Formula, Case, Functional, Remark, "Binding energy of the Ir 4f7/2 photoemission line (zero at the Fermi level, calibrated using one measured line) [eV]", ΔBE(Ir 4f7/2) vs. the substrate peak [eV]
(2×2) phase of fcc-site O on Ir(111) at 1/4 ML coverage, "surface Ir atom (bonded to O and 9 Ir, and to Sn of the adsorbate; 1.1 Å below the adsorbate-free surface's top heavy atom) beside intact adsorbed SnCl4, at a coverage of 0.98/nm²", PBEsol ΔSCF on r²SCAN+rVV10 geometries, "its lab check passed, but had no case like this; at best metastable, as a reacted form is lower", 60.80, -0.01